DFT results

At the r²SCAN level, SmZnPO (R-3m, rhombohedral) shows an electron effective mass m* of 0.84 m_0.
According to r²SCAN, YFe2B2 (I4/mmm, tetragonal) has a total magnetic moment per atom of 0.6 Bohr magnetons per atom.
According to r²SCAN, ScPdAg2 (Pmmn, orthorhombic) (remark: metallic, and in good metals electrons carry most of the heat) has a bulk-to-shear modulus ratio of 2.79, a longitudinal acoustic velocity of 4.40 km s⁻¹, a shear sound velocity of 2.16 km s⁻¹, an average acoustic velocity of 2.43 km s⁻¹, a Debye temperature TD of 280 K and a minimum lattice thermal conductivity κ_min of 0.73 W m-1 K-1.
At the r²SCAN level, BaAg2Au3 (Cmcm) shows a (ρλ)_max (worst transport axis) of 27.2 ×10⁻¹⁶ Ω m².
At the r²SCAN level, Cs3Li2PbF9 (P-3m1, trigonal) shows an atomic volume of 18 Å3/atom.
At the r²SCAN level, Sr2YPd4Ga3 (P-4m2, tetragonal) shows a spectral width of the indefinite-permittivity range of 0.00 eV and a mean imaginary part of the interband dielectric function from 800 to 2500 nm of 36.
At the r²SCAN level, Rh3B (Cmcm, orthorhombic) shows an unscreened plasma frequency of 4.80 eV, a root-mean-square Fermi velocity of 3.39 ×10⁵ m/s, a ρ0 × λ of 7.92 ×10⁻¹⁶ Ω m², a smallest principal plasma frequency of 3.82 eV, a plasma frequency along the direction where it is highest of 6.20 eV and a ρλ product along the best axis of 5.16 ×10⁻¹⁶ Ω m².
At the r2SCAN+rVV10 level, La4SiPBr2 (P2/m) shows a real relative permittivity (n² − k²) at 633 nm of 2.7 and an imaginary part of the dielectric function at 633 nm of 4.4.
According to r²SCAN, BaPtNpO6 (P312, trigonal) has a total magnetic moment per atom of 0.1 Bohr magnetons per atom.
According to r²SCAN, VCr4Al (P4/mmm, tetragonal) has an ε2^inter(3 eV) of 25 and an ε2^inter(5 eV) of 11.
At the r2SCAN+rVV10 level, Cs3Tb2US6 (C2/m, monoclinic) shows a U-site m_spin magnitude (incl. SOC, excl. 4f moments) of 2.43 μ_B and a total spin moment without the 4f contribution (with SOC) of 2.90 μB per formula unit.
At the r²SCAN level, Cu3Ag7 (Cm) shows an E_form of 0.1 eV/atom.